First-principles data

| Formula | Space group | Case | Method | N(E) within ~0.2 eV of EF [states/eV per atom] |
|---|---|---|---|---|
| MgZr2Pt | P4mm | (110) surface, 7.0 Å film | HSE | 0.631 |
| W6Ag | C2/m | (110) surface, 8.1 Å film | r²SCAN | 0.770 |